According to PBE+D3(BJ), a two-dimensional crystal of HfPtS$_2$Te$_2$ (Pm) (thickness 1 layer) has a DOS near E$_F$ (about ±0.2 eV) of 0.290 states/eV per atom.
At the DFT-PBE level, TaNiAl2 (I-4m2) shows a DOS near E$_F$ (about ±0.2 eV) of 0.750 states/eV per atom and a mean Fermi speed of 3.194 10⁵ m/s.
At the r2SCAN+rVV10 level, TiAu4 (I4/m) shows a DOS near E$_F$ (about ±0.2 eV) of 0.650 states/eV per atom.
At the SCAN level, BC$_3$Ir$_6$LuY (P$\bar{6}$m2) (remark: doubtful: it includes the strain energy of another functional's geometry) shows an E$_{form}$ of -0.1 eV/atom.
At the DFT-PBE level, the (11-20) surface of AgInS2 (R-3m) (7.6 Å film) shows a calculated energy band gap of 2.6 eV. When bulk AgInS2 (chalcopyrite, I-42d) is measured, the band gap is 1.9 eV (direct, at unspecified low temperature, electroreflectance).
At the HSE06@PBE level, a (100)-oriented As$_2$Ga$_3$P surface (Pmn2$_1$) (5.9 Å thick layer) shows an electron affinity of 4.7 eV.
According to DFT-PBEsol, the cesium indium oxide CsInO$_2$ (P6$_3$/mmc) has an E$_{form}$ of -1.5 eV/atom.
According to DFT-PBE, a (11$\bar{2}$0)-oriented silver cobalt oxide surface (R$\bar{3}$m) (8.5 Å thick layer) has an ionization potential (IP) of 4.5 eV.
According to DFT-PBEsol, a (001)-oriented cadmium antimonide surface (Pbca) (4.3 Å thick layer) has an electron affinity of 3.5 eV.
According to DFT-PBEsol, a neutral Ga self-interstitial in Ga$_2$S$_2$Se (Cc) (30-atom supercell, referenced to the pure elements) has an energy of formation of 1.7 eV.
According to PBE+D3(BJ), Al-site Ti in AlBNP (P$\bar{6}$m2) (site fraction 1/9) (remark: doubtful: the moment doesn't fit the electron count, so bands are partly filled on this k-mesh) has a total spin moment per cell of 0.552 μ_B and a largest on-site spin moment of 0.036 μ_B.
According to SevenNet-0 (machine-learned potential), a neutral Al-on-Sb antisite defect (next to 1 Al and 3 Ga) in AlGa$_2$PSb$_2$ (P3m1) (24-atom supercell, referenced to the pure elements) has an energy of formation of 0.9 eV.